Simulation summary

crystal, space group, system, functional, remark, result
hexagonal SbVSe4, #194, "(0001) plane strained biaxially by -3.6%, remaining dimensions unchanged", PBE+D3(BJ), -, density of states within about 0.4 eV of the Fermi energy 0.609 states/eV per atom; spin polarization P close to the Fermi level 16.26 %; maximum atom-resolved spin moment 0.799 Bohr magnetons; energy difference ΔE with respect to the unstrained lattice 21.76 meV per atom; ⟨σ∥⟩ (tension positive) -4.296 GPa
TaSiC2, P3m1, -1% biaxial strain in the (10-10) plane, PBE, -, density of states within about 0.4 eV of the Fermi energy 0.314 states/eV per atom; energy difference ΔE with respect to the unstrained lattice 3.708 meV per atom; ⟨σ∥⟩ (tension positive) -4.386 GPa
orthorhombic Mo3ReS8, #44, strained +3.6% in shear between [001] and [010], PBE, -, density of states within about 0.4 eV of the Fermi energy 0.238 states/eV per atom
monoclinic V3Co4NiSi4, #6, (001) in-plane biaxial strain of -2.4%, PBE, -, density of states within about 0.4 eV of the Fermi energy 0.923 states/eV per atom; spin polarization P close to the Fermi level 3.85 %; maximum atom-resolved spin moment 0.665 Bohr magnetons; energy difference ΔE with respect to the unstrained lattice 13.69 meV per atom; ⟨σ∥⟩ (tension positive) -7.931 GPa
Ti8Al4CN3, P2/m, +2% biaxial strain in the (001) plane, PBE, "doubtful: the average over energy may be far from the value at the Fermi level itself, and can even change the other way", density of states within about 0.4 eV of the Fermi energy 0.455 states/eV per atom
monoclinic TaWS4, #8, +2.4% [100] uniaxial strain, PBE+D3(BJ), "doubtful: the average over energy may be far from the value at the Fermi level itself, and can even change the other way", density of states within about 0.4 eV of the Fermi energy 0.321 states/eV per atom
ScBN2, P-62m, -, rev-vdW-DF2, -, density of states within about 0.4 eV of the Fermi energy 0.236 states/eV per atom
trigonal W3VS5Se3, #156, -, r2SCAN, -, density of states within about 0.4 eV of the Fermi energy 0.118 states/eV per atom; spin polarization P close to the Fermi level -35.55 %; maximum atom-resolved spin moment 1.025 Bohr magnetons
Nb2WMoS8, Pmm2, +2% biaxial strain in the (010) plane, rev-vdW-DF2, -, density of states within about 0.4 eV of the Fermi energy 0.403 states/eV per atom; energy difference ΔE with respect to the unstrained lattice 11.38 meV per atom; ⟨σ∥⟩ (tension positive) 4.892 GPa
monoclinic HfTi7N8, #10, "(100) plane strained biaxially by -1.5%, remaining dimensions unchanged", PBEsol, -, density of states within about 0.4 eV of the Fermi energy 0.378 states/eV per atom; energy difference ΔE with respect to the unstrained lattice 10.51 meV per atom; ⟨σ∥⟩ (tension positive) -11.85 GPa
monoclinic HfTa2C3, #12, -3% [010] uniaxial strain, PBE, -, density of states within about 0.4 eV of the Fermi energy 0.272 states/eV per atom; energy difference ΔE with respect to the unstrained lattice 16.81 meV per atom; applied uniaxial stress (σ > 0 for tension) -15.69 GPa
Co5Zn8, I-43m, -, PBE, -, density of states within about 0.4 eV of the Fermi energy 0.891 states/eV per atom; spin polarization P close to the Fermi level -50.22 %; maximum atom-resolved spin moment 1.320 Bohr magnetons
CrMnPt2Cd2, Pm, -, optB88-vdW, -, density of states within about 0.4 eV of the Fermi energy 0.563 states/eV per atom; maximum atom-resolved spin moment 3.908 Bohr magnetons
monoclinic Ti8CN3, #10, under an applied pressure of 9 GPa, r2SCAN, -, density of states within about 0.4 eV of the Fermi energy 0.472 states/eV per atom
orthorhombic RhCoAs, #62, +3.6% [010] uniaxial strain, LDA, -, density of states within about 0.4 eV of the Fermi energy 0.878 states/eV per atom; maximum atom-resolved spin moment 0.000 Bohr magnetons
orthorhombic MnRuPtNi5, #71, -, AM05, -, density of states within about 0.4 eV of the Fermi energy 1.317 states/eV per atom; spin polarization P close to the Fermi level -8.52 %; maximum atom-resolved spin moment 3.261 Bohr magnetons
Co4NiSi10, I4/m, -0.75% biaxial strain in the (001) plane, PBE, -, density of states within about 0.4 eV of the Fermi energy 0.281 states/eV per atom
orthorhombic Ni5Au7AgIn3, #38, -, PBE, -, density of states within about 0.4 eV of the Fermi energy 0.631 states/eV per atom
orthorhombic Hf2WVO8, #65, -, r2SCAN, -, density of states within about 0.4 eV of the Fermi energy 0.297 states/eV per atom; spin polarization P close to the Fermi level 73.22 %; maximum atom-resolved spin moment 1.929 Bohr magnetons
trigonal Lu2Bi2AsCl, #156, under an applied pressure of 2 GPa, LDA+SOC, -, density of states within about 0.4 eV of the Fermi energy 0.663 states/eV per atom
hexagonal Sc12MnCoTe4, #189, under an applied pressure of 6 GPa, PBEsol, -, density of states within about 0.4 eV of the Fermi energy 0.973 states/eV per atom
Cu2CoSnSe4, Fmm2, +1.5% shear strain between [100] and [010], LDA, -, density of states within about 0.4 eV of the Fermi energy 0.603 states/eV per atom; maximum atom-resolved spin moment 1.262 Bohr magnetons; energy difference ΔE with respect to the unstrained lattice 0.152 meV per atom; shear stress component 0.156 GPa
delta3-MoN, -, (0001) in-plane biaxial strain of +1%, PBE, "doubtful: the average over energy may be far from the value at the Fermi level itself, and can even change the other way", density of states within about 0.4 eV of the Fermi energy 0.400 states/eV per atom
trigonal VMoSeTe3, #164, using the WMoSeTe3 cell parameters, RPBE, -, density of states within about 0.4 eV of the Fermi energy 0.260 states/eV per atom; spin polarization P close to the Fermi level -25.11 %; maximum atom-resolved spin moment 1.139 Bohr magnetons